Simulation summary

| compound | symmetry | functional | atomic volume [Å^3/atom] |
|---|---|---|---|
| L11 NiCu | R-3m | DFT (PBEsol) | 10.8 |